compound; symmetry; theory; remark; B/G ratio; speed of sound (longitudinal) [km s⁻¹]; sound velocity vT (shear mode) [km s⁻¹]; Debye sound velocity vD [km s⁻¹]; Debye temp. [K]; minimum lattice thermal conductivity κ_min [W/m·K]
HgUO4; Cmmm; r2SCAN+rVV10; -; 3.39; 3.61; 1.66; 1.87; 225; 0.63
SrMg2Ir2; I4/mmm, tetragonal; r²SCAN; metallic, and in good metals electrons carry most of the heat; 2.31; 3.95; 2.07; 2.32; 249; 0.59
Mg2HfO4; C2/m, monoclinic; r²SCAN; -; 2.21; 6.51; 3.46; 3.87; 493; 1.4
HfZrCuSi4; Cmcm, orthorhombic; r²SCAN; metallic, and in good metals electrons carry most of the heat; 1.37; 6.35; 3.86; 4.27; 507; 1.2